{"formula": "Mg4Pt2PdAg", "sg": "R-3m", "xc": "EAM (force field)", "lowest optical phonon at the zone centre (negative if imaginary) [cm⁻¹]": 65.45}
{"formula": "Zr2PdAl2", "sg": "P4/mbm", "xc": "SevenNet-l3i5 (machine-learned potential)", "lowest optical phonon at the zone centre (negative if imaginary) [cm⁻¹]": 46.53}
{"formula": "BaCoRhGe2", "sg": "I-4m2", "xc": "DFT-PBEsol", "lowest optical phonon at the zone centre (negative if imaginary) [cm⁻¹]": 101.9}
{"formula": "MgAgP", "sg": "F-43m", "xc": "PET-OMat-S (machine-learned potential)", "lowest optical phonon at the zone centre (negative if imaginary) [cm⁻¹]": 123.2}
{"formula": "Ca2Ni", "sg": "Cmcm", "xc": "SevenNet-l3i5 (machine-learned potential)", "lowest optical phonon at the zone centre (negative if imaginary) [cm⁻¹]": 84.74}
{"formula": "Fe2NiAs", "sg": "I4/mmm", "xc": "DFT-PBEsol", "lowest optical phonon at the zone centre (negative if imaginary) [cm⁻¹]": 135.8}
{"formula": "Zn2GaPN4", "sg": "I-4", "xc": "DFT-PBEsol", "lowest optical phonon at the zone centre (negative if imaginary) [cm⁻¹]": 169.1}
{"formula": "MgTiAu4", "sg": "P4/mmm", "xc": "DFT-PBEsol", "lowest optical phonon at the zone centre (negative if imaginary) [cm⁻¹]": 62.52}